Compound & Symmetry & Theory & net spin moment [μB/atom] \\
\hline
Be2Sr3O3Te2 & R32, no. 155 & DFT-HSE06 & 0.00 \\